- monoclinic HfO₂, space group P21/c, with Mg on 6.25% and Nb on 12.5% of cation sites, stress-free, Hf₂₆Nb₄Mg₂O₆₄ SQS supercell, one configuration: r2SCAN+rVV10 Z*(Nb), mean 6.05 e, Z*(Hf), mean 5.18 e, Z*(Mg), mean 2.41 e, Z*(O), mean -2.56 e